Si-N cleavage reaction in silicon nitride wet etching by aqueous OH⁻ (model cluster SiF₃-N(SiH₃)₂), no further explicit solvent waters, etchant at 1 M, associative pathway by PBE0-D3(BJ)/SMD//B3LYP-D4 (remark: this method missed its lab check; no saddle was found, so a constrained structure stands in for it; with so few waters the separated reactants lie too high, so the etchant seems too reactive) → Gibbs energy of activation Δ‡G for TS1 measured from the isolated reactants (formation of the Si-O bond, 25 °C) 27.0 kJ/mol
the aqueous cleavage of the Si-Si bond of SiH(SiH3)F-SiH3 (a cluster model of silicon) by OH⁻, 3 further explicit waters, etchant at 1 mol/L, associative path by ωB97M-V/C-PCM//B3LYP-D4 (remark: this method missed its lab check) → ΔG_TS1 vs. isolated reactants (Si–O bond making plus 2 H transfers, T = 25 °C) 29.7 kJ/mol
the aqueous cleavage of the Si-Ge bond of Si(GeH3)(OH)2-GeH3 (a cluster model of SiGe) by water, 3 further explicit waters, in pure water, associative path by r²SCAN-D4/SMD//B3LYP-D4 (remark: this method missed its lab check) → Gibbs energy of activation Δ‡G for TS1 measured from the isolated reactants (formation of the Si-O bond, 25 °C) 54.4 kJ/mol, Gibbs free energy of the first intermediate (adduct) relative to the separated reactants at 25 °C 48.0 kJ/mol, free energy of the second transition state (Si–Ge bond breaking and hydrogen transfer) with respect to the isolated reactants at 25 °C 61.1 kJ/mol, free energy of intermediate 2, with the bond cleaved and a new group on the centre, relative to the isolated reactants at 25 °C 34.5 kJ/mol
Si-H bond cleavage in SiH(SiH₃)₂-H (Si cluster model) by aqueous F⁻, no further explicit solvent waters, etchant at 1 M, associative pathway by ωB97M-V/SMD//B3LYP-D4 (remark: this method missed its lab check; no saddle was found, so a constrained structure stands in for it; with so few waters the separated reactants lie too high, so the etchant seems too reactive) → Gibbs energy of activation Δ‡G for TS1 measured from the isolated reactants (formation of the Si-F bond, 25 °C) 0.4 kJ/mol
scission by HF(aq) with H₃PO₄(aq) of the Si–N bond in the Si(NH₂)F₂-NHSiH₃ cluster model of SiN_x, 3 additional explicit water molecules, 1 M preassociated etchant, associative pathway by LC-ωPBE-D3(BJ)/SMD//B3LYP-D4 (remark: this method missed its lab check; no saddle was found, so a constrained structure stands in for it) → Gibbs free energy of the first transition state (Si-O bond formation and H transfer) relative to the separated reactants at 25 °C 41.5 kJ/mol
oxidation of the Ge–Si bond in the SiGe cluster model Ge(OH)₂F-SiH₃ by HO₂⁻ in water, stepwise oxidation mechanism, 3 additional explicit waters, etchant concentration 1 mol/L by r²SCAN-D4/SMD//B3LYP-D4 (remark: this method missed its lab check; no saddle was found, so a constrained structure stands in for it) → Gibbs energy of activation Δ‡G for TS1 measured from the isolated reactants (formation of the Ge-O bond, 25 °C) 3.9 kJ/mol
aqueous cleavage of the Si-C bond of SiF₃-CH₂F (a cluster model of a low-k film, as made or after a plasma) by acid hydrolysis with H₃O⁺, associative pathway, 3 additional explicit waters, etchant concentration 1 mol/L by ωB97M-V/C-PCM//B3LYP-D4 (remark: this method missed its lab check; in ωB97M-V/SMD it lies below a neighboring minimum, so is no barrier from that side; probably too high, as the hydronium must stay beside the bond) → Gibbs free energy of the first transition state (Si-O bond formation and H transfer) relative to the separated reactants at 25 °C 48.1 kJ/mol
the aqueous cleavage of the Si-C bond of SiF3-CH2Si(OH)3 (a cluster model of SiC or SiCO) by water, 3 further explicit waters, in pure water, associative path by r²SCAN-D4/SMD//B3LYP-D4 (remark: this method missed its lab check; no saddle was found, so a constrained structure stands in for it) → Gibbs energy of activation Δ‡G for TS1 measured from the isolated reactants (formation of the Si-O bond, 25 °C) 17.7 kJ/mol
aqueous cleavage of the Si-N bond of Si(SiH3)3-NHSiH3 (a cluster model of silicon-rich nitride) by water, associative pathway in pure water, 3 extra explicit H2O by ωB97M-V/C-PCM//B3LYP-D4 (remark: this method missed its lab check; in ωB97M-V/SMD it lies below a neighboring minimum, so is no barrier from that side) → ΔG_TS1 vs. isolated reactants (Si–O bond making plus 2 H transfers, T = 25 °C) 111.4 kJ/mol, free energy of the second transition state (Si–N bond breaking and hydrogen transfer) with respect to the isolated reactants at 25 °C 104.8 kJ/mol
NH₃-assisted hydrolysis of the Ge–Si bond in the SiGe cluster model GeH(SiH₃)(OH)-SiH₃ in aqueous solution, associative pathway, 3 additional explicit waters, etchant concentration 1 mol/L by ωB97M-V/C-PCM//B3LYP-D4 (remark: this method missed its lab check; in ωB97M-V/SMD it lies below a neighboring minimum, so is no barrier from that side) → Gibbs free energy of the first transition state (Ge-O bond formation and H transfer) relative to the separated reactants at 25 °C 45.3 kJ/mol
rupture of the Si-N bond between SiF₂ and NH in ring SiF₂NH(SiH₂NH) (cluster model of silicon nitride) by HF with H₃O⁺ in water, 3 additional explicit water molecules, 1 M preassociated etchant, associative pathway by PBE0-D3(BJ)/SMD//B3LYP-D4 (remark: this method missed its lab check; in ωB97M-V/SMD it lies below a neighboring minimum, so is no barrier from that side) → Gibbs free energy of the first transition state (Si-F bond formation and H transfer) relative to the separated reactants at 25 °C 28.9 kJ/mol
oxidation of the Ge–Si bond in the SiGe cluster model GeH₂(OH)-SiH₃ by ClO⁻ in water, stepwise oxidation mechanism, 3 additional explicit waters, etchant concentration 1 mol/L by r²SCAN-D4/SMD//B3LYP-D4 (remark: this method missed its lab check; no saddle was found, so a constrained structure stands in for it) → Gibbs energy of activation Δ‡G for TS1 measured from the isolated reactants (formation of the Ge-O bond, 25 °C) 35.5 kJ/mol
the aqueous cleavage of the Si-H bond of SiH2(GeH3)-H (a cluster model of SiGe) by NH2O⁻, 3 further explicit waters, etchant at 1 mol/L, associative path by PBE0-D3(BJ)/SMD//B3LYP-D4 (remark: this method missed its lab check; the vibrations don't confirm a saddle) → Gibbs energy of activation Δ‡G for TS1 measured from the isolated reactants (formation of the Si-O bond, 25 °C) 32.5 kJ/mol
In(OH)₂(H₂O)-OZn(OH)(H₂O)₂ cluster (model of an In-, Ga-, Zn- or Sn-based oxide such as IGZO or ITO) undergoing In-O bond cleavage by H₃PO₄ in aqueous solution, 3 added explicit waters, c(etchant) = 1 mol/L, via initial addition of the new group to the metal by PBE0-D3(BJ)/SMD//B3LYP-D4 (remark: this method missed its lab check; includes the metal's uptake of water; the metal may hold too few waters; forms with a further bridge, which can be much lower, were left out) → Gibbs energy of activation Δ‡G for TS1 measured from the isolated reactants (formation of the In-O bond, 25 °C) -41.4 kJ/mol, free energy at 25 °C of the intermediate with the bond unbroken and a new non-aqua ligand on the metal centre, relative to the isolated reactants -76.4 kJ/mol, free energy of the second transition state (In–O bond breaking and hydrogen transfer) with respect to the isolated reactants at 25 °C -47.7 kJ/mol
HF₂⁻ attack on an In(OH)F(H₂O)-OIn(OH)₂(H₂O) cluster representing In₂O₃ with In–O bond rupture in aqueous medium, 3 added explicit waters, c(etchant) = 1 mol/L, via initial addition of the new group to the metal by ωB97M-V/SMD//B3LYP-D4 (remark: this method missed its lab check; includes the metal's uptake of water; the metal may hold too few waters; forms with a further bridge, which can be much lower, were left out) → Gibbs energy of activation Δ‡G for TS1 measured from the isolated reactants (formation of the In-F bond, 25 °C) -45.4 kJ/mol, relative free energy ΔG of IM1 at 25 °C (bond still intact, new ligand other than water at the metal centre, separated reactants taken as zero) -88.8 kJ/mol, ΔG of TS2 vs. separated reactants (In–F formation, 25 °C) -47.7 kJ/mol, ΔG(separated reactants → Int2) at 25 °C, with the bond still intact and a new ligand other than water on the metal -93.7 kJ/mol, free energy at 25 °C of the third activated complex (cleavage of the In-O bond) with the separated reactants taken as zero -51.5 kJ/mol
the aqueous oxidation of the Si-C bond of Si(OH)F2-CH2SiH3 (a cluster model of SiC or SiCO) by H2SO5, 3 further explicit waters, etchant at 1 mol/L, its parts already together, multistep oxidation by r²SCAN-D4/SMD//B3LYP-D4 (remark: this method missed its lab check; in ωB97M-V/SMD it lies below a neighboring minimum, so is no barrier from that side) → Gibbs free energy of the first transition state (Si-O bond formation and H transfer) relative to the separated reactants at 25 °C 57.6 kJ/mol
aqueous-phase Si-C bond scission by acidic hydrolysis (H₃O⁺) in the SiF₃-CH₂CH₂SiH₃ cluster model of SiC or SiCO, associative pathway, 3 additional explicit waters, etchant concentration 1 mol/L by LC-ωPBE-D3(BJ)/SMD//B3LYP-D4 (remark: this method missed its lab check; in ωB97M-V/SMD it lies below a neighboring minimum, so is no barrier from that side; probably too high, as the hydronium must stay beside the bond) → Gibbs energy of activation Δ‡G for TS1 measured from the isolated reactants (formation of the Si-O bond, 25 °C) 65.3 kJ/mol
the aqueous cleavage of the Si-O bond of Si(OH)3-OAl(OH)2(H2O) (a cluster model of a silicate of Al) by HF, 3 further explicit waters, etchant at 1 mol/L, associative path by ωB97M-V/SMD//B3LYP-D4 (remark: this method missed its lab check; includes the metal's uptake of water; the metal may hold too few waters; forms with a further bridge, which can be much lower, were left out) → Gibbs energy of activation Δ‡G for TS1 measured from the isolated reactants (formation of the Si-F bond, 25 °C) 22.2 kJ/mol, Gibbs free energy of the first intermediate (adduct) relative to the separated reactants at 25 °C 16.4 kJ/mol
aqueous oxidation of the Si-Si bond of SiH-Si under the dimer of a nine-atom cage cut from Si(100) and capped with H (a cluster model of silicon) by peracetic acid, stepwise oxidation mechanism, 3 additional explicit waters, etchant concentration 1 mol/L by r²SCAN-D4/SMD//B3LYP-D4 (remark: this method missed its lab check; no saddle was found, so a constrained structure stands in for it) → Gibbs energy of activation Δ‡G for TS1 measured from the isolated reactants (formation of the Si-O bond, 25 °C) 75.6 kJ/mol
OH⁻ attack on a GeH₂(SiH₃)-SiH₃ cluster representing SiGe with Ge–Si bond rupture in aqueous medium, with 6 extra water molecules treated explicitly, 1 mol L⁻¹ etchant, direct pathway involving no adduct by PBE0-D3(BJ)/SMD//B3LYP-D4 (remark: this method missed its lab check; no saddle was found, so a constrained structure stands in for it) → Gibbs energy at 25 °C of transition state 1 (Ge–O formation with Ge–Si scission) with respect to the infinitely separated reactants 121.4 kJ/mol
the aqueous oxidation of the Ga-N bond of Ga(OH)2(H2O)-NH2 (a cluster model of GaN) by H2O2, 3 further explicit waters, etchant at 1 mol/L, multistep oxidation by PBE0-D3(BJ)/SMD//B3LYP-D4 (remark: this method missed its lab check; includes the metal's uptake of water; the metal may hold too few waters) → ΔG_TS1 vs. isolated reactants (Ga–O bond making plus 2 H transfers, T = 25 °C) 47.3 kJ/mol
the aqueous cleavage of the Si-O bond of Si(CH3)2-O in the ring Si(CH3)2O(SiH2O) (a cluster model of a low-k organosilicate) by F⁻, 3 further explicit waters, etchant at 1 mol/L, associative path by r²SCAN-D4/SMD//B3LYP-D4 (remark: this method missed its lab check) → Gibbs energy of activation Δ‡G for TS1 measured from the isolated reactants (formation of the Si-F bond, 25 °C) 32.9 kJ/mol, Gibbs free energy change for forming the intermediate adduct from the separated reactants at 25 °C 2.0 kJ/mol, Gibbs free energy change ΔG on going from the separated reactants to the second TS (Si–O scission) at 25 °C 6.1 kJ/mol, ΔG(separated reactants → product complex) at 25 °C -66.5 kJ/mol
the aqueous cleavage of the Si-O bond of Si(OH)3-OGa(OH)2(H2O) (a cluster model of a silicate of Ga) by H3PO4, 3 further explicit waters, etchant at 1 mol/L, associative path by PBE0-D3(BJ)/SMD//B3LYP-D4 (remark: this method missed its lab check; includes the metal's uptake of water; the metal may hold too few waters; forms with a further bridge, which can be much lower, were left out) → Gibbs energy of activation Δ‡G for TS1 measured from the isolated reactants (formation of the Si-O bond, 25 °C) 48.8 kJ/mol
Zn-O bond cleavage in Zn(OH)(H₂O)₂-OZn(OH)(H₂O)₂ (a cluster model for In, Ga, Zn or Sn oxides such as IGZO or ITO) by H₂PO₄⁻ in aqueous solution, 3 added explicit waters, c(etchant) = 1 mol/L, via initial addition of the new group to the metal by ωB97M-V/C-PCM//B3LYP-D4 (remark: this method missed its lab check; includes the metal's uptake of water; the metal may hold too few waters; forms with a further bridge, which can be much lower, were left out) → Gibbs energy of activation Δ‡G for TS1 measured from the isolated reactants (formation of the Zn-O bond, 25 °C) -29.8 kJ/mol, ΔG(separated reactants → Int2) at 25 °C, with the bond still intact and a new ligand other than water on the metal -24.1 kJ/mol, free energy at 25 °C of the third activated complex (cleavage of the Zn-O bond) with the separated reactants taken as zero -16.3 kJ/mol